Compound; Space group; experimental value; Theory; Calculated band gap [eV]
Na2TaNbO6; R-3; -; HSE06@PBE; 4.23
Sr3Nb2HfO9; P-3m1; -; WC; 0.00
CdSc2S4; Fd-3m; band gap = 2.3 eV (spinel); DFT (PBEsol); 0.79
BiSbSe3; Cc; -; GLLB-SC; 1.49